Simulation summary

When wurtzite-type ZnO containing Hf at 4.17% of cation sites and charge-balancing cation vacancies at 4.17% of cation sites (stress-free, one quasi-random Zn44Hf2O48 cell, uniform polarization reversal through the layered hexagonal structure) is calculated with PBEsol (remark: not checked against measurements), the polarization switching barrier is 84.1 meV per formula unit, the relative energy of the reversed state (initial state = 0, dopants not redistributed) is 12.6 meV per formula unit and the ferroelectric polarization Ps along c, half of the total reversal 2P_s is 77.6 μC/cm2.
We ran HSE06 on r2SCAN+rVV10 geometries on polar orthorhombic (Pca21) HfO2 with Ca on 6.25% of the cation sites and compensating vacancies on 3.12% of the O sites ((001) film at 0% biaxial strain, one quasi-random Hf30Ca2O62 cell, uniform polarization reversal through the tetragonal structure) (remark: not checked against measurements; the tetragonal structure is distorted) and found that its polarization switching barrier is 55.1 meV per formula unit.
When Pca2₁ Hf0.5Zr0.5O2 with 6.25% Sn on the cation sites ((001) film at 0% biaxial strain, one quasi-random Hf15Zr15Sn2O64 cell, uniform polarization reversal through the tetragonal structure) is calculated with PBEsol (remark: not checked against measurements), the polarization switching barrier is 56.9 meV per formula unit, the relative energy of the reversed state (initial state = 0, dopants not redistributed) is 1.0 meV per formula unit and the ferroelectric polarization Ps along c, half of the total reversal 2P_s is 52.8 μC/cm2.
We ran LDA on polar o-Hf0.5Zr0.5O2 co-doped on the cation sublattice with Sc (12.5%) and W (6.25%) (stress-free, one quasi-random Hf13Zr13Sc4W2O64 cell, uniform polarization reversal with oxygen crossing the cation planes, through Pbcm) (remark: not checked against measurements) and found that its polarization switching barrier is 151.5 meV per formula unit, its relative energy of the reversed state (initial state = 0, dopants not redistributed) is -0.6 meV per formula unit and its ferroelectric polarization Ps along c, half of the total reversal 2P_s is 69.7 μC/cm2.
When Co-doped wurtzite ZnO with Co on 16.7% of cation sites (stress-free, one quasi-random Zn40Co8O48 cell, uniform polarization reversal through the layered hexagonal structure) is calculated with r2SCAN (remark: not checked against measurements; a structure has almost no gap, so the k-mesh may be too coarse; an electronic state is unsure), the polarization switching barrier is 122.6 meV per formula unit and the relative energy of the reversed state (initial state = 0, dopants not redistributed) is -0.1 meV per formula unit.
We ran r2SCAN+rVV10 on polar orthorhombic (Pca21) HfO2 with Y on 6.25% of the cation sites and compensating vacancies on 1.56% of the O sites ((111) film at +3% biaxial strain, one quasi-random Hf30Y2O63 cell, uniform polarization reversal with oxygen crossing the cation planes, through Pbcm) (remark: not checked against measurements) and found that its polarization switching barrier is 184.4 meV per formula unit, its relative energy of the reversed state (initial state = 0, dopants not redistributed) is -4.1 meV per formula unit, its ferroelectric polarization Ps along c, half of the total reversal 2P_s is 74.5 μC/cm2 and its projection of the spontaneous electric polarisation onto the film normal is 41.9 μC/cm2.
We ran r2SCAN on Pca2₁ HfO2 with 6.25% Sn on the cation sites ((001) film at -2% biaxial strain, one quasi-random Hf30Sn2O64 cell, lowest unconstrained path found for polarization reversal in 32 formula units) (remark: not checked against measurements; the path passes a structure below both polar states) and found that its polarization switching barrier is 33.5 meV per formula unit.
When polar orthorhombic (Pca21) Hf0.5Zr0.5O2 with N on 1.56% of the anion sites and F on 1.56% of the anion sites (stress-free, one quasi-random Hf16Zr16O62NF cell, lowest unconstrained path found for polarization reversal in 32 formula units) is calculated with r2SCAN+rVV10 (remark: not checked against measurements), the polarization switching barrier is 55.5 meV per formula unit.
When polar o-ZrO2 co-doped on the cation sublattice with Y (6.25%) and Mo (3.12%) (stress-free, one quasi-random Zr29Y2MoO64 cell, uniform polarization reversal with the polar and spacer layers swapping roles) is calculated with HSE06 on r2SCAN+rVV10 geometries (remark: not checked against measurements), the polarization switching barrier is 27.2 meV per formula unit.
We ran r2SCAN+rVV10 on wurtzite-structure AlN containing 16.7 at.% magnesium and 16.7 at.% silicon relative to total cations ((0001) film at 0% biaxial strain, one quasi-random Al32Mg8Si8N48 cell, uniform polarization reversal through the layered hexagonal structure) (remark: not checked against measurements) and found that its polarization switching barrier is 433.4 meV per formula unit, its relative energy of the reversed state (initial state = 0, dopants not redistributed) is 1.0 meV per formula unit and its ferroelectric polarization Ps along c, half of the total reversal 2P_s is 134.4 μC/cm2.
When polar orthorhombic (Pca21) HfO2 with Gd on 6.25% of the cation sites and compensating vacancies on 1.56% of the O sites ((001) film at +1% biaxial strain, one quasi-random Hf30Gd2O63 cell, uniform polarization reversal through the tetragonal structure) is calculated with LDA (remark: not checked against measurements; the tetragonal structure is no minimum here, so the path may pass by others), the polarization switching barrier is 68.0 meV per formula unit, the relative energy of the reversed state (initial state = 0, dopants not redistributed) is 20.1 meV per formula unit and the ferroelectric polarization Ps along c, half of the total reversal 2P_s is 49.0 μC/cm2.
When Pca2₁ ZrO2 ((011) film at +3% biaxial strain, uniform polarization reversal through the tetragonal structure) is calculated with LDA (remark: not checked against measurements; the tetragonal structure is distorted), the polarization switching barrier is 45.7 meV per formula unit and the ferroelectric polarization Ps along c, half of the total reversal 2P_s is 49.0 μC/cm2.
When wurtzite-structure AlN containing 8.33 at.% magnesium and 8.33 at.% silicon relative to total cations ((0001) film at +1% biaxial strain, one quasi-random Al40Mg4Si4N48 cell, uniform polarization reversal through the layered hexagonal structure) is calculated with PBEsol (remark: not checked against measurements), the polarization switching barrier is 310.1 meV per formula unit, the relative energy of the reversed state (initial state = 0, dopants not redistributed) is 2.0 meV per formula unit and the ferroelectric polarization Ps along c, half of the total reversal 2P_s is 129.1 μC/cm2.
When polar orthorhombic (Pca21) ZrO2 with La on 3.12% of the cation sites and Cl on 1.56% of the anion sites (stress-free, one quasi-random Zr31LaO63Cl cell, lowest unconstrained path found for polarization reversal in 32 formula units) is calculated with PBEsol (remark: not checked against measurements; the saddle is unconfirmed), the polarization switching barrier is 45.8 meV per formula unit.
When polar orthorhombic (Pca21) HfO2 with Sc on 6.25% of the cation sites and compensating vacancies on 1.56% of the O sites ((001) film at 0% biaxial strain, one quasi-random Hf30Sc2O63 cell, uniform polarization reversal with oxygen crossing the cation planes, through Pbcm) is calculated with r2SCAN (remark: not checked against measurements), the polarization switching barrier is 179.5 meV per formula unit, the relative energy of the reversed state (initial state = 0, dopants not redistributed) is 1.9 meV per formula unit and the ferroelectric polarization Ps along c, half of the total reversal 2P_s is 68.6 μC/cm2.
When polar orthorhombic (Pca21) ZrO2 with Sr on 6.25% of the cation sites and compensating vacancies on 3.12% of the O sites ((111) film at -2% biaxial strain, one quasi-random Zr30Sr2O62 cell, uniform polarization reversal with oxygen crossing the cation planes, through Pbcm) is calculated with PBEsol (remark: not checked against measurements), the polarization switching barrier is 111.3 meV per formula unit, the relative energy of the reversed state (initial state = 0, dopants not redistributed) is 2.4 meV per formula unit and the ferroelectric polarization Ps along c, half of the total reversal 2P_s is 63.4 μC/cm2.